Simulation summary

Calculations on Cd2Au2La (space group I4/mmm, tetragonal) with MACE-MPA-0 (machine-learned potential) yield a formation energy per atom of -0.54 eV per atom. Calculations on Pb4SSe2Te (space group P2/m, monoclinic) (P = 1.5 GPa) with GAM yield a theoretical direct band gap of 0.556 eV. With PET-OMat-S (machine-learned potential), we obtain for Ni5GeSi (space group P4/mmm, tetragonal) (+2% equibiaxial strain in (110)) an energy relative to the unstrained structure of 8.659 meV atom⁻¹ and an average in-plane stress (σxx + σyy)/2 (tensile > 0) of 5.801 GPa. Calculations on SmCsO2 (space group R-3m, rhombohedral) with MACE-MPA-0 (machine-learned potential) (remark: without LO-TO splitting) yield a highest optical phonon frequency at Γ of 422 1/cm. With SG4, we obtain for Bi2La (space group Cmce, orthorhombic) a density of states within about 0.4 eV of the Fermi energy of 0.495 states/eV per atom. With GGA-PBEsol, we obtain for In2Ti6O (space group Fm-3m, cubic) a V/N of 15.6 Å³/atom. With GGA-PBEsol, we obtain for Be4RbAs3 (space group P4/mmm, tetragonal) a single-crystal elastic constant C33 of 73.10 GPa, a single-crystal elastic constant C44 of 28.77 GPa, a Poisson's ratio from the Hill-averaged bulk and shear moduli of 0.218, a speed of sound (longitudinal, polycrystalline) of 4.784 km s⁻¹, a polycrystalline transverse sound velocity of 2.871 km s⁻¹ and a Debye temperature (elastic) of 363.4 K. With HSE06@PBE, we obtain for PbGe3O8 (space group C2/m) (-0.8% uniaxial strain along [010]) a theoretical direct band gap of 2.166 eV. With r²SCAN, we obtain for MnIrBi3 (space group Cmmm) a density of states within about 0.2 eV of the Fermi energy of 0.398 states/eV per atom, a spin polarization near the Fermi level of 23.51 % and a largest local spin magnetic moment μ_spin of 4.197 μ_B. Calculations on ZnHgS2 (space group P6_3mc, hexagonal) (keeping the HgZnSe2 lattice) with HSE yield a theoretical direct band gap of 0.841 eV. Calculations on V3Ta3N10 (space group Amm2, orthorhombic) (+0.5% equibiaxial strain in (001)) with r²SCAN yield a theoretical bandgap of 0.74 eV. With r²SCAN, we obtain for Ba2ZnBi2 (space group Cmc21) (remark: doubtful: the gap is so narrow that the bands may be crossed or inverted) a theoretical bandgap of 0.13 eV. Calculations on Sn2Nb5V (space group P-4m2, tetragonal) with MACE-MPA-0 (machine-learned potential) yield a formation energy per atom of -0.17 eV per atom. With HSE, we obtain for Bi3PtRh4La2 (space group P-4m2, tetragonal) a lowest optical-branch frequency at the BZ center (negative for an imaginary mode) of 36.56 1/cm. Calculations on Zn3HgSe4 (space group Fmm2) (Amm2 order) with r²SCAN yield a V/N of 24.3 Å³/atom. With r²SCAN, we obtain for AlWO4 (space group Cmmm, orthorhombic) (+1.5% uniaxial strain parallel to [010]) a density of states within about 0.2 eV of the Fermi energy of 0.165 states/eV per atom, an energy relative to the unstrained structure of 2.594 meV atom⁻¹ and a uniaxial tensile stress (negative in compression) of 5.486 GPa.